Within PET-MAD-S 1.6 (machine-learned potential), WV2C3 in Cm (remark: without LO-TO splitting) is found to have a maximum zone-center phonon frequency (no LO-TO splitting) of 696 cm^-1. TaVWRu in P4mm (-4.5% uniaxial strain along [110]) was studied in PET-MAD-S 1.6 (machine-learned potential) (remark: without LO-TO splitting), where its maximum zone-center phonon frequency (no LO-TO splitting) equals 288 cm^-1.